First-principles data

Compound & Case & Theory & r_min(Bi-Bi) within the cluster [angstrom] & Shortest interatomic distance to Al in the surface [angstrom] & Cluster charge by Bader (QTAIM) partitioning [e] & Cluster-projected net spin moment, Hirshfeld scheme [Bohr magnetons] & E_adh (vs. isolated cluster at its as-adsorbed geometry, positive if bound) [eV] \\
\hline
supported Bi_3 cluster on bare NiAl(110) & lowest in energy among the heaped or upright isomers & r²SCAN+rVV10 & 2.91 & 2.79 & -0.67 & 0.0 & 3.11 \\